Calculated properties

monoclinic (P21/c) ZrO2 with Y on 12.5% of the cation sites and compensating vacancies on 3.12% of the O sites, with the dopants clustered on neighbouring sites (Zr28Y4O62 supercell, cell shape and volume relaxed to zero stress) was studied in DFT (LDA) (remark: not checked against measurements; the polar phase is strongly distorted), where its energy relative to the polar o-phase (Pca2_1) equals -15.7 meV per formula unit.

antipolar orthorhombic (Pbca) Hf0.5Zr0.5O2 with Sc on 6.25% of the cation sites and compensating vacancies on 1.56% of the O sites (stress-free, one quasi-random Hf15Zr15Sc2O63 cell) was studied in r²SCAN+rVV10 (remark: not checked against measurements), where its energy relative to the polar o-phase (Pca2_1) equals -13.6 meV per formula unit.

Within DFT (LDA), tetragonal ZrO2 in P42/nmc with Ge on 6.25% of cation sites, dopants filling adjacent cation planes in sequence, normal to c of the polar phase (Zr30Ge2O64 supercell, cell shape and volume relaxed to zero stress) (remark: the same calculation in r2SCAN+rVV10 missed its lab check) is found to have an energy relative to the polar o-phase (Pca2_1) of -42.1 meV per formula unit.

Within HSE06 on r²SCAN+rVV10 geometries, monoclinic ZrO2, space group P21/c, doped with iron (18.8% of cation sites) and containing 4.69% compensating oxygen vacancies (0 GPa, Zr26Fe6O61 quasirandom supercell, single configuration) (remark: not checked against measurements; an electronic state is unsure) is found to have an energy relative to the polar o-phase (Pca2_1) of -82.3 meV per formula unit.

Within DFT-PBEsol, Pbca-phase Hf0.5Zr0.5O2:W (W on 6.25% of cation sites) with compensating cation vacancies on 3.12% of cation sites (0 GPa, Zr15Hf14W2O64 quasirandom supercell, single configuration) (remark: not checked against measurements) is found to have an energy relative to the polar o-phase (Pca2_1) of -0.3 meV per formula unit.

Within DFT-r2SCAN, the nonpolar Pbcn phase of Hf0.5Zr0.5O2 with 6.25% cation-site Gd and 3.12% anion-site F substitution (0 GPa, Hf15Zr15Gd2O62F2 quasirandom supercell, single configuration) (remark: not checked against measurements) is found to have an energy relative to the polar o-phase (Pca2_1) of 54.8 meV per formula unit.

antipolar orthorhombic (Pbca) ZrO2 with La on 6.25% of the cation sites, Si on 3.12% of the cation sites and compensating vacancies on 1.56% of the O sites (stress-free, one quasi-random Zr29La2SiO63 cell) was studied in HSE06 on r²SCAN+rVV10 geometries (remark: not checked against measurements), where its energy relative to the polar o-phase (Pca2_1) equals 4.1 meV per formula unit.

antipolar orthorhombic (Pbca) ZrO2 doped with 6.25 cat.% Mn, charge-compensated by oxygen vacancies on 3.12% of the O sites (0 GPa, Zr30Mn2O62 quasirandom supercell, single configuration) was studied in DFT-r2SCAN (remark: not checked against measurements), where its energy relative to the polar o-phase (Pca2_1) equals -7.8 meV per formula unit.

antipolar orthorhombic (Pbca) HfO2 doped with 6.25 cat.% Lu, charge-compensated by oxygen vacancies on 1.56% of the O sites (0 GPa, Hf30Lu2O63 quasirandom supercell, single configuration) was studied in r²SCAN+rVV10 (remark: not checked against measurements), where its energy relative to the polar o-phase (Pca2_1) equals -15.3 meV per formula unit.

Al-doped tetragonal (P42/nmc) Hf0.5Zr0.5O2 with Al on 6.25% of cation sites and compensating vacancies on 1.56% of O sites (0 GPa, Hf15Zr15Al2O63 quasirandom supercell, single configuration) was studied in HSE06 on r²SCAN+rVV10 geometries (remark: the same calculation in r2SCAN+rVV10 missed its lab check), where its energy relative to the polar o-phase (Pca2_1) equals 16.6 meV per formula unit.

Within r²SCAN+rVV10, antipolar Pbca ZrO2 with a cation-site Sn fraction of 3.12% and an uncompensated O-site vacancy fraction of 1.56% (0 GPa, Zr31SnO63 quasirandom supercell, single configuration) (remark: not checked against measurements) is found to have an energy relative to the polar o-phase (Pca2_1) of -8.4 meV per formula unit.

Within DFT-PBEsol, antipolar orthorhombic (Pbca) Hf0.5Zr0.5O2 doped with 3.12 cat.% Cd, charge-compensated by oxygen vacancies on 1.56% of the O sites (0 GPa, Zr16Hf15CdO63 quasirandom supercell, single configuration) (remark: not checked against measurements) is found to have an energy relative to the polar o-phase (Pca2_1) of -12.0 meV per formula unit.